Computed values

Calculations on Er-doped polar orthorhombic Hf0.5Zr0.5O2 (Pca2₁) with Er on 6.25% of cation sites and charge-compensating vacancies on 1.56% of O sites ((001) film at +2% biaxial strain, one quasi-random Hf15Zr15Er2O63 cell, uniform polarization reversal with the polar and spacer layers swapping roles) with r²SCAN+rVV10 (remark: not checked against measurements; the path passes a structure below both polar states; probably an upper bound) yield an activation barrier for ferroelectric switching of 20.2 meV per formula unit.

With DFT-LDA, we obtain for wurtzite GaN with 16.7% Zn and 16.7% Hf on the cation sublattice ((0001) film at +2% biaxial strain, one quasi-random Ga32Zn8Hf8N48 cell, lowest unconstrained path found for polarization reversal in 48 formula units) (remark: not checked against measurements) an activation barrier for ferroelectric switching of 80.5 meV per formula unit.

With GGA-PBEsol, we obtain for wurtzite GaN with 16.7% Mg and 8.33% Ta on the cation sublattice (stress-free, one quasi-random Ga36Mg8Ta4N48 cell, uniform polarization reversal through the layered hexagonal structure) (remark: not checked against measurements) an activation barrier for ferroelectric switching of 300.5 meV per formula unit, a total energy change on polarization reversal with the dopant configuration frozen of 4.4 meV per formula unit and a spontaneous polarization Ps (half the switched charge along c) of 128.6 μC cm⁻².

Calculations on polar o-phase (Pca21) ZrO2 containing uncompensated O vacancies at a site concentration of 3.12% ((001) film at 0% biaxial strain, Zr32O62 cell, uniform polarization reversal with oxygen crossing the cation planes, through Pbcm) with DFT-LDA (remark: not checked against measurements) yield an activation barrier for ferroelectric switching of 104.7 meV per formula unit, a total energy change on polarization reversal with the dopant configuration frozen of 2.5 meV per formula unit and a spontaneous polarization Ps (half the switched charge along c) of 63.6 μC cm⁻².

Calculations on Ca-doped polar orthorhombic Hf0.75Zr0.25O2 (Pca2₁) with Ca on 3.12% of cation sites and charge-compensating vacancies on 1.56% of O sites (stress-free, one quasi-random Hf23Zr8CaO63 cell, uniform polarization reversal with oxygen crossing the cation planes, through Pbcm) with GGA-PBEsol (remark: not checked against measurements) yield an activation barrier for ferroelectric switching of 158.3 meV per formula unit, a total energy change on polarization reversal with the dopant configuration frozen of -1.2 meV per formula unit and a spontaneous polarization Ps (half the switched charge along c) of 65.9 μC cm⁻².

Calculations on anion-doped polar o-HfO2 with 3.12% of the anion sites occupied by N and 1.56% of the O sites vacant as charge compensation ((111) film at -2% biaxial strain, Hf32O61N2 cell, lowest unconstrained path found for polarization reversal in 32 formula units) with r2SCAN meta-GGA (remark: not checked against measurements) yield an activation barrier for ferroelectric switching of 41.7 meV per formula unit.

With GGA-PBEsol, we obtain for Ca/Ta co-substituted Pca2₁ Hf0.5Zr0.5O2 (Ca on 3.12% of cation sites, Ta on 6.25% of cation sites) (stress-free, one quasi-random Zr15Hf14Ta2CaO64 cell, uniform polarization reversal with oxygen crossing the cation planes, through Pbcm) (remark: not checked against measurements) an activation barrier for ferroelectric switching of 146.8 meV per formula unit, a total energy change on polarization reversal with the dopant configuration frozen of -0.6 meV per formula unit and a spontaneous polarization Ps (half the switched charge along c) of 66.9 μC cm⁻².

Calculations on Sr/W co-substituted Pca2₁ HfO2 (Sr on 6.25% of cation sites, W on 6.25% of cation sites) (stress-free, one quasi-random Hf28Sr2W2O64 cell, uniform polarization reversal with the polar and spacer layers swapping roles) with HSE06 on r²SCAN+rVV10 geometries (remark: not checked against measurements; may be too low, as this method's own top may lie elsewhere; another path to the same state is lower) yield an activation barrier for ferroelectric switching of 16.7 meV per formula unit.

Calculations on Pca2₁ Hf0.5Zr0.5O2 with 12.5% Ti on the cation sites ((111) film at -2% biaxial strain, one quasi-random Hf14Zr14Ti4O64 cell, uniform polarization reversal through the tetragonal structure) with HSE06 on r²SCAN+rVV10 geometries (remark: not checked against measurements; the tetragonal structure is distorted) yield an activation barrier for ferroelectric switching of 27.1 meV per formula unit.

Calculations on wurtzite AlN with 8.33% B and 8.33% Gd on the cation sublattice (stress-free, one quasi-random Al40B4Gd4N48 cell, lowest unconstrained path found for polarization reversal in 48 formula units) with r²SCAN+rVV10 (remark: not checked against measurements) yield an activation barrier for ferroelectric switching of 75.7 meV per formula unit.

Calculations on wurtzite AlN with Ca on 25% of the cation sites and Sn on 25% of the cation sites (stress-free, one quasi-random Al24Ca12Sn12N48 cell, uniform polarization reversal through the layered hexagonal structure) with DFT-LDA (remark: not checked against measurements) yield an activation barrier for ferroelectric switching of 169.7 meV per formula unit, a total energy change on polarization reversal with the dopant configuration frozen of -3.2 meV per formula unit and a spontaneous polarization Ps (half the switched charge along c) of 110.9 μC cm⁻².

Calculations on Si/Ti co-substituted Pca2₁ HfO2 (Si on 3.12% of cation sites, Ti on 3.12% of cation sites) (stress-free, one quasi-random Hf30SiTiO64 cell, uniform polarization reversal with oxygen crossing the cation planes, through Pbcm) with r2SCAN meta-GGA (remark: not checked against measurements) yield an activation barrier for ferroelectric switching of 187.6 meV per formula unit, a total energy change on polarization reversal with the dopant configuration frozen of 1.4 meV per formula unit and a spontaneous polarization Ps (half the switched charge along c) of 76.5 μC cm⁻².

Calculations on wurtzite AlN with substitutional Mg on 18.8% of cations, charge-compensated by N vacancies on 6.25% of the N sublattice (stress-free, one quasi-random Al39Mg9N45 cell, uniform polarization reversal through the layered hexagonal structure) with r2SCAN meta-GGA (remark: not checked against measurements) yield an activation barrier for ferroelectric switching of 106.1 meV per formula unit and a total energy change on polarization reversal with the dopant configuration frozen of 10.1 meV per formula unit.

With DFT-LDA, we obtain for anion-substituted WZ ZnO ([S] = 8.33% of anions) (stress-free, Zn48O44S4 cell, lowest unconstrained path found for polarization reversal in 48 formula units) (remark: not checked against measurements) an activation barrier for ferroelectric switching of 67.0 meV per formula unit.